Calculated properties

Ge3Sn3N8 in C2
functional: DFT-PBEsol
Sn–neighbour distance averaged over the 4 closest atoms: 2.042 angstrom

SnSi4Ge11 in Pm
functional: DFT (r2SCAN)
Sn–neighbour distance averaged over the 4 closest atoms: 2.553 angstrom
Si–neighbour distance averaged over the 4 closest atoms: 2.427 angstrom

SnHfGeSi3N8 in Pm
functional: DFT-PBE
Sn–neighbour distance averaged over the 4 closest atoms: 2.014 angstrom
Hf–neighbour distance averaged over the 4 closest atoms: 1.999 angstrom

SnMg2SiO6 in Cc
functional: DFT-PBEsol
Sn–neighbour distance averaged over the 4 closest atoms: 1.998 angstrom

SnSiO4 in Cc
functional: DFT-PBE
Sn–neighbour distance averaged over the 4 closest atoms: 1.966 angstrom

SnSi2Ge3 in Cmc21
functional: DFT-PBEsol
Sn–neighbour distance averaged over the 4 closest atoms: 2.636 angstrom

SnGe4CSi14 in P1
functional: DFT (r2SCAN)
Sn–neighbour distance averaged over the 4 closest atoms: 2.547 angstrom

Pb3Sn3Ge6Si8 in Pm
functional: DFT-PBE
Sn–neighbour distance averaged over the 4 closest atoms: 2.619 angstrom
Pb–neighbour distance averaged over the 4 closest atoms: 2.676 angstrom

SnMg4GeSi2N8 in P1
functional: DFT-PBEsol
Sn–neighbour distance averaged over the 4 closest atoms: 2.040 angstrom

SnZn2SiN4 in Pc
functional: DFT-PBE
Sn–neighbour distance averaged over the 4 closest atoms: 2.078 angstrom

Sn3GeF8 in C2
functional: DFT-PBE
Sn–neighbour distance averaged over the 4 closest atoms: 2.251 angstrom
Ge–neighbour distance averaged over the 4 closest atoms: 2.077 angstrom

Mg2Zn2SnSiO8 in Imm2
functional: DFT-PBE
Sn–neighbour distance averaged over the 4 closest atoms: 1.965 angstrom

Sn2GeSi5 in Amm2
functional: DFT (r2SCAN)
Sn–neighbour distance averaged over the 4 closest atoms: 2.592 angstrom

GeSn2N4 in Pm
functional: DFT-PBEsol
Sn–neighbour distance averaged over the 4 closest atoms: 2.035 angstrom

BiSnSbTe4 in P2
functional: DFT-PBE
Sn–neighbour distance averaged over the 4 closest atoms: 3.117 angstrom

Si4SnGe3 in P21/m
functional: DFT-PBEsol
Sn–neighbour distance averaged over the 4 closest atoms: 2.567 angstrom
Ge–neighbour distance averaged over the 4 closest atoms: 2.434 angstrom